{"compound": "Rb5CuSe3", "space_group": "P-62m", "system": "+1% biaxial strain in the (11-20) plane", "method": "DFT (PBE)", "out-of-plane strain ε_⊥ for the (11-20) orientation [%]": -0.796}
{"compound": "hcp lithium", "space_group": "P63/mmc", "system": "(11-20) in-plane biaxial strain of +2.4%", "method": "DFT (PBEsol)", "out-of-plane strain ε_⊥ for the (11-20) orientation [%]": -1.727}
{"compound": "cobalt nickel silicide Co2NiSi6", "space_group": "P-3m1", "system": "(11-20) in-plane biaxial strain of +2.4%", "method": "DFT (PBE)", "out-of-plane strain ε_⊥ for the (11-20) orientation [%]": -1.834}
{"compound": "MgNi3O4", "space_group": "R-3m", "system": "+2.4% biaxial strain in the (11-20) plane", "method": "DFT (PBEsol)", "out-of-plane strain ε_⊥ for the (11-20) orientation [%]": -2.028}
{"compound": "ordered InGa0.5Al0.5O3", "space_group": "P-6m2", "system": "(11-20) in-plane biaxial strain of -1%", "method": "DFT (PBEsol)", "out-of-plane strain ε_⊥ for the (11-20) orientation [%]": 1.039}
{"compound": "B1 C1 Fe1", "space_group": "P63mc", "system": "(11-20) in-plane biaxial strain of +1%", "method": "DFT (PBE)", "out-of-plane strain ε_⊥ for the (11-20) orientation [%]": -0.266}
{"compound": "TiO2", "space_group": "P6222", "system": "-1.5% biaxial strain in the (11-20) plane", "method": "DFT (PBEsol)", "out-of-plane strain ε_⊥ for the (11-20) orientation [%]": 1.968}
{"compound": "rhombohedral germanium telluride", "system": "(11-20) in-plane biaxial strain of -0.8%", "method": "DFT (PBEsol)", "out-of-plane strain ε_⊥ for the (11-20) orientation [%]": 0.356}
{"compound": "C1 Hf1 Mo5 N5", "space_group": "P3m1", "system": "(11-20) in-plane biaxial strain of -3%", "method": "DFT (r2SCAN)", "out-of-plane strain ε_⊥ for the (11-20) orientation [%]": 2.469}
{"compound": "calcite-type ScBO3", "space_group": "R-3c", "system": "+2% biaxial strain in the (11-20) plane", "method": "DFT (PBE)", "out-of-plane strain ε_⊥ for the (11-20) orientation [%]": -1.373}
{"compound": "epsilon-triiron nitride", "system": "(11-20) in-plane biaxial strain of +2%", "method": "DFT (PBEsol)", "out-of-plane strain ε_⊥ for the (11-20) orientation [%]": -1.870}
{"compound": "MoSn3S8", "space_group": "R-3m", "system": "-1.2% biaxial strain in the (11-20) plane", "method": "DFT (PBE)", "out-of-plane strain ε_⊥ for the (11-20) orientation [%]": 0.785}
{"compound": "PdTeSe", "space_group": "P3m1", "system": "-1% biaxial strain in the (11-20) plane", "method": "PBE+D3(BJ)", "out-of-plane strain ε_⊥ for the (11-20) orientation [%]": 1.054}
{"compound": "Ag2 Br2 I1 Na1", "space_group": "P3m1", "system": "(11-20) in-plane biaxial strain of +2%", "method": "DFT (PBEsol)", "out-of-plane strain ε_⊥ for the (11-20) orientation [%]": -2.182}
{"compound": "ordered In0.5Ga0.5As", "space_group": "P3m1", "system": "(11-20) in-plane biaxial strain of +1.5%", "method": "DFT (PBE)", "out-of-plane strain ε_⊥ for the (11-20) orientation [%]": -0.925}
{"compound": "PtAgCu3", "space_group": "R3m", "system": "+2.4% biaxial strain in the (11-20) plane", "method": "DFT (PBE)", "out-of-plane strain ε_⊥ for the (11-20) orientation [%]": -1.599}